Simulation summary

r2SCAN+rVV10 predicts that the band of the C-H stretch of CH3 bonded to O (mixed with the antisymmetric C-H stretch of CH3 bonded to O; one mode per cell) at the reacting site after the step N-H* + Hf(OMe)4 → N-Hf(OMe)3* + MeOH on β-Si3N4(0001) with 6.0 NH2 and 6.0 NH per nm² (1.5 nm² cell) (remark: such values missed their lab check in r2SCAN+rVV10; the product may have lower forms) has a ν̃_harm of 2979 cm^-1, a band position with Morse anharmonic correction of 2843 cm^-1 and an ω_harm (D in place of H) of 2206 cm^-1.
r2SCAN+rVV10 predicts that the band of the torsion of CH3 bonded to N (one mode per cell) at the reacting site after the step N-H* + Hf(NEtMe)4 → N-Hf(NEtMe)3* + HNEtMe on α-cristobalite SiO2(101) with 4.9 NH2 per nm² (1.6 nm² cell) (remark: such values missed their lab check in r2SCAN+rVV10; one of several forms of this termination; the product may have lower forms) has a ν̃_harm of 304 cm^-1 and an ω_harm (D in place of H) of 251 cm^-1.
PBEsol gives the band of the antisymmetric Hf-O stretch of O bonded to two Al and Hf (mixed with the skeletal bend at Al bonded to six O; one mode per cell) at the reacting site after the step O-H* + O-HfCl3* → (O)2HfCl2* + HCl (earlier: HfCl4 binds at O-H and loses Cl as HCl) on hydroxylated (0001) surface of α-Al2O3 at a bridging OH coverage of 15.3 nm⁻² (A_cell = 1.4 nm²) (remark: such values missed their lab check in r2SCAN+rVV10; the product may have lower forms; less sure, as it couples to atoms that were held) a ν̃_harm of 752 cm^-1.
PBEsol gives the band of the antisymmetric C-H stretch of CH3 bonded to Si (2 modes per cell) at the reacting site after the step SiH3CH3(g) → SiH2CH3* + H* (at the two atoms of one dimer (bare Si and bare Ge)) on clean Si(001)-2×1 (2.4 nm² cell) (remark: the product may have lower forms) an ω_harm (intensity-weighted mean) of 3040 cm^-1.
RPBE at r2SCAN's lattice gives a complex of nitrogen replacing oxygen and a hydrogen interstitial defect (N(O)–H(i)) in hafnium oxide (Pca21, no. 29) (charge -2, at a 4-fold site of O, C1 symmetry, local vibrational mode: the 2nd highest of 3) a ν_harm of 1250 cm^-1.